We ran r2SCAN+rVV10 on a hexagonal La(0001)/BaF2(111) stack and found that its minimum interfacial distance is 2.55 angstrom and its interfacial dipole energy is 1.74 eV.
When SnSb2Te4 on Bi2Te3 is calculated with r2SCAN+rVV10 with HSE06 band edges (remark: unreliable, as it has next to no gap; this method failed a lab check: barrier for holes), the valence band offset E_v(Bi2Te3) − E_v(SnSb2Te4) is -0.601 eV.
When Pm-3m RuAl(110) on P42/mnm GeO2(110), fit 3 is calculated with r2SCAN+rVV10 (remark: this method failed a lab check: work of separation), the work of separation W_sep is 1.45 J m-2.
When a TiC(100)/InGaSb2(112) [zincblende (110)] stack is calculated with r2SCAN+rVV10 (remark: this method failed a lab check: work of separation), the work of separation W_sep is 0.885 J m-2.
When Im-3m Li(100) on P213 PdGa(100) is calculated with r2SCAN+rVV10, the work of separation W_sep is 1.92 J m-2, the minimum interfacial distance is 2.52 angstrom and the CPD is -1.50 eV.
When a VB(010)/t-ZrO2(100) stack is calculated with r2SCAN+rVV10, the minimum interfacial distance is 1.83 angstrom and the interfacial dipole energy is 0.587 eV.
We ran r2SCAN on Tc2MoHf [#225] and found that its magnetization M is 0.00 μ_B/atom.
We ran r2SCAN+rVV10 with HSE06 band edges on monolayer CdCl2 stacked on monolayer PtSSe and found that its conduction band offset E_c(CdCl2) − E_c(PtSSe) is 0.347 eV.